Simulation summary

According to hybrid DFT (HSE06), an interstitial Au atom in β-Si₃N₄ (net spin moment: 1 μB for charge -2, 0 μB for charge -3) (remark: one charge is never the lowest (negative U)) has a mass-weighted displacement ΔQ between the charge states (-2/-3) of 1.41 amu^½ Å and a largest displacement of an atom between the charge states (-2/-3) of 0.12 Å.